Computed values

compound, space group, system, theory, result
Ba(N3)2, P21/m, "(001) surface, ending in N over N, N and Ba", r2SCAN, displacement of surface nitrogen atoms away from the middle of the slab -0.07 Å
Ir2Al5, P63/mmc, "(0001) surface, ending in half a plane of Al over 3 Al", r2SCAN, displacement of surface aluminum atoms away from the middle of the slab -0.04 Å
LaCuNb2O7Br (001), P4/mmm, half a plane of CuBr termination above O, r2SCAN, displacement of surface copper atoms away from the middle of the slab -0.66 Å; displacement of surface bromine atoms away from the middle of the slab 0.73 Å
MnCo3Ga2, P-3m1, "(10-10) surface, ending in MnCo2Ga over Co2Ga2", r2SCAN, displacement of surface manganese atoms away from the middle of the slab 0.08 Å; displacement of surface cobalt atoms away from the middle of the slab -0.14 Å; displacement of surface gallium atoms away from the middle of the slab 0.04 Å
SmRhZn (210), Pnma, Rh termination above Sm, r2SCAN, displacement of surface rhodium atoms away from the middle of the slab -0.24 Å
SrAgGa6 (001), P4/mmm, half a plane of Sr termination above Ga, r2SCAN, displacement of surface strontium atoms away from the middle of the slab -0.17 Å
BaGdZn3GaO7, P63mc, "(10-10) surface, ending in half a plane of O over BaGdZn", r2SCAN, displacement of surface oxygen atoms away from the middle of the slab -0.25 Å
vanadium pentoxide (V2O5), Fdd2, "(110) slab, O termination above O and V", r2SCAN, displacement of surface oxygen atoms away from the middle of the slab -1.48 Å
BeCdGe2P4, I-4, "(100) surface, ending in half a plane of P over P", r2SCAN, displacement of surface phosphorus atoms away from the middle of the slab -0.09 Å
ErMn2 (10-10), P6_3/mmc, Er2Mn termination above Mn, r2SCAN, displacement of surface manganese atoms away from the middle of the slab -0.07 Å; displacement of surface erbium atoms away from the middle of the slab -0.01 Å
Ag4OF2 (001), C2/m, half a plane of O termination above Ag, r2SCAN, displacement of surface oxygen atoms away from the middle of the slab -0.44 Å
perovskite ScVO3 (001), -, O termination above 2 O and Sc, r2SCAN+U, displacement of surface oxygen atoms away from the middle of the slab -0.98 Å
Cs3HgCl5, Pnma, "(001) surface, ending in Cl over Cl and 2 Cs", r2SCAN+rVV10, displacement of surface chlorine atoms away from the middle of the slab -0.07 Å
CaFe2O4-type BaGd2O4 (001), -, O termination above O and Ba, r2SCAN, displacement of surface oxygen atoms away from the middle of the slab -0.27 Å
Ti2Ni, Fd-3m, "(100) surface, ending in half a plane of Ti over 2 Ni", r2SCAN, displacement of surface titanium atoms away from the middle of the slab -0.08 Å
Sr2V3O8 (110), C2/m, O termination above O and SrV, r2SCAN+U, displacement of surface oxygen atoms away from the middle of the slab -0.09 Å
Ru2B3 (0001), P6_3/mmc, "half a plane of B termination above Ru, B and B", r2SCAN, displacement of surface boron atoms away from the middle of the slab -0.27 Å
Li3TiF6, C2/c, "(310) surface, ending in Li over Li2F3, 3 F, Li and LiF2", r2SCAN+U, displacement of surface lithium atoms away from the middle of the slab -0.65 Å
Ru2Zn3Sn2 (001), Pnma, Sn termination above Zn, r2SCAN, displacement of surface tin atoms away from the middle of the slab -0.32 Å
CaLa2O4 (100), Pnma, half a plane of Ca termination above O, r2SCAN, displacement of surface calcium atoms away from the middle of the slab -0.23 Å
orthorhombic samarium cobaltite (010), -, half a plane of Co termination above O, r2SCAN+U, displacement of surface cobalt atoms away from the middle of the slab -0.14 Å
low-temperature Mn4Al11 (001), -, Mn termination above 2 Al, r2SCAN, displacement of surface manganese atoms away from the middle of the slab 0.00 Å
FeAlF5 (110), Immm, half a plane of F termination above F and FeAlF2, r2SCAN+U, displacement of surface fluorine atoms away from the middle of the slab -0.26 Å
rock-salt ThC, Fm-3m, "(110) surface, ending in ThC over ThC", r2SCAN, displacement of surface thorium atoms away from the middle of the slab -0.05 Å; displacement of surface carbon atoms away from the middle of the slab -0.36 Å